[PBE0+SOC] SrInSnH (P3m1): cell volume per atom = 24.7 A^3/atom